Computed values

With DFT-r2SCAN, we obtain for an O atom (bonded to 3 In; 3.16 Å from the defect) at an O vacancy (charge +2; the missing O was bonded to 3 In and 1 Ga; nearest metals Ga at 2.2 Å, In at 2.2 Å, In at 2.3 Å, In at 2.6 Å and Ga at 3.4 Å) in InGaZnO4 in the amorphous phase (remark: not checked against measurements; a learned potential made the glass; without the cell's charged background, about 0.2 eV higher per unit of positive charge; with the core hole its sign may differ) an initial-state O 1s binding-energy shift (relative to its element's mean in the defect-free film) of -0.28 eV and an initial-state O 1s binding-energy shift (relative to the same atom without the defect) of 0.28 eV. With rev-vdW-DF2, we obtain for the band of the O-H stretch of OH bonded to Si (the higher in wavenumber of 2 such; one mode per cell) at the reacting site before the step O-SiH2I* + H2O → O-SiH2(OH)* + HI (earlier: SiH2I2 binds at O-H and loses I as HI) on α-cristobalite SiO2(101) with 4.9 single silanols per nm² (1.6 nm² cell) a mean length of the stretching bonds of 0.971 Å.